Calculated properties

Task: estimate the r2SCAN meta-GGA result for O<sub>C</sub> in trigonal Nb<sub>2</sub>C (P-3m1) (1 in 9).
Answer: substitution energy -1.97 eV

Task: estimate the TM result for Hf substituting for Bi in SrBi2O6 (P-31m) (1 in 6).
Answer: substitution energy -5.56 eV

Task: estimate the DFT (PBEsol) result for Na substituting for Y in YVO4 (C2/c) (1 in 4) (remark: doubtful: it relaxed to a cell whose proportions differ from the given one's by over 8%).
Answer: substitution energy 9.34 eV

Task: estimate the HSE06 hybrid DFT result for Be<sub>Co</sub> in delafossite PdCoO<sub>2</sub> (R-3m) (1 in 7).
Answer: substitution energy -1.37 eV

Q: What does MACE-MPA-0 (machine-learned potential) give for Ga<sub>In</sub> (site 3 of 3) in trigonal ScIn<sub>3</sub>Al<sub>4</sub>N<sub>8</sub> (P3m1) (1 in 9)?
A: The substitution energy is -1.53 eV.

Task: estimate the DFT (PBEsol) result for Mn<sub>Ti</sub> in Ni3Sn-type Ti<sub>3</sub>In (1 in 18).
Answer: substitution energy 0.76 eV

Q: What does SevenNet-0 (machine-learned potential) give for Mn substituting for Ti (site 2 of 2) in Ti2AgAl3 (P3m1) (1 in 8)?
A: The substitution energy is 0.18 eV.

Task: estimate the rev-vdW-DF2 result for Ir substituting for V in D022 VAl3 (I4/mmm) (1 in 9) (remark: doubtful: it includes the strain energy of another functional's geometry).
Answer: substitution energy -0.11 eV